Computed values

crystal & symmetry & system & method & remark & surface energy [J m-2] \\
\hline
Ga$_4$GeC$_4$ (20$\bar{2}$1) surface & P6$_3$mc, hexagonal & - & DFT (r2SCAN) & may be polar & 1.6 \\
K$_2$SnSe$_3$ (010) surface & P2$_1$/c, monoclinic & - & DFT (r2SCAN) & - & 0.2 \\
KMnPO4·H2O & Pmn21 & (011) surface & r²SCAN+U & may be polar & 0.5 \\
Mg2SnGeP4 & I-4 & (211) surface & DFT (r2SCAN) & - & 0.9 \\
Li$_2$TlBr$_5$ (010) surface & Cm, monoclinic & - & r²SCAN+rVV10 & - & 0.2 \\
PbHg$_7$Zn$_8$S$_{16}$ (01$\bar{1}$) surface & P1, triclinic & - & DFT (r2SCAN) & perhaps lowered by a distortion & 0.3 \\
LiPd$_2$Al (111) surface & Fm$\bar{3}$m, cubic & - & DFT (r2SCAN) & - & 1.3 \\
Fe$_5$Pd$_7$ (20$\bar{1}$) surface & C2/m, monoclinic & - & DFT (r2SCAN) & - & 1.7 \\
Ba$_{12}$CaAu$_7$ (3$\bar{1}$$\bar{2}$1) surface & R$\bar{3}$, rhombohedral & - & DFT (r2SCAN) & - & 0.4 \\
TiFeCu$_{6}$Se$_{8}$ (1 0 0) surface & P$\bar{4}$2m, tetragonal & - & DFT (r2SCAN) & - & 0.5 \\
OsPdAl$_2$ (103) surface & P4/mmm, tetragonal & - & DFT (r2SCAN) & - & 2.1 \\
Cu8Ge3 & C2/m & (31-2) surface & DFT (r2SCAN) & - & 1.0 \\
TiMn2 & P63/mmc & (10-11) surface & DFT (r2SCAN) & - & 2.3 \\
C$_6$O$_3$N$_6$ (10$\bar{1}$0) surface & P6$_3$/m, hexagonal & - & r²SCAN+rVV10 & - & 0.1 \\
MgNb2O6 & Pbcn & (310) surface & r²SCAN+rVV10 & - & 1.4 \\
SiSe & Pnma & (011) surface & r²SCAN+D4 & - & 0.2 \\